Crystal & Space group & System & Theory & Remark & Result \\
\hline
Pb2ZrHfO6 & No. 160 & - & HSE06@PBE & - & calculated minimum direct energy gap 4.117 eV \\
Nb2VN3 & Immm & at 3 GPa & PW91 & - & net spin moment 0.17 μB per atom \\
Sc2YAlO6 & R3 & - & LDA & - & density ρ 4.617 g/cm³; mean nearest-neighbour (NN) spacing 1.967 Å; a-axis lattice constant 5.248 Å; cell length c 13.65 Å; average nearest-neighbor distance at the 6-coordinate Y site 2.277 Å \\
Nb2AsP & No. 44 & - & r2SCAN & doubtful & D(E) averaged from about 0.2 eV below to about 0.2 eV above EF 0.155 states/eV per atom \\
TaMo2ReS8 & Imm2 & - & PBE+D3(BJ) & - & ΔHf -1.01 eV/atom \\
Ca2SbVO6 & No. 87 & - & LDA & - & D(E) averaged from about 0.2 eV below to about 0.2 eV above EF 0.566 states/eV per atom; spin polarization P close to the Fermi level 79.95 %; maximum local spin moment 1.296 μB \\
InGa2AlSb4 & No. 160 & +3% (0001) biaxial strain & r2SCAN & - & perpendicular strain ε⊥ along the (0001) normal -1.410 % \\
Cd2SSe & P4/mmm & at 2 GPa & WC & doubtful & D(E) averaged from about 0.2 eV below to about 0.2 eV above EF 0.120 states/eV per atom \\
Mg3O2S & No. 164 & - & PBE & - & a-axis lattice constant 3.242 Å; cell length c 8.010 Å; density ρ 3.120 g/cm³; mean nearest-neighbour (NN) spacing 2.263 Å \\
NaLuCo6O8 & No. 148 & - & PBE+U & - & maximum local spin moment 2.610 μB \\
Cd3In2GeO8 & No. 8 & - & SevenNet-0 (machine-learned potential) & - & ΔHf -1.36 eV/atom \\
Ta2Mo2SeTe7 & Pm & - & rVV10 & - & D(E) averaged from about 0.4 eV below to about 0.4 eV above EF 0.487 states/eV per atom \\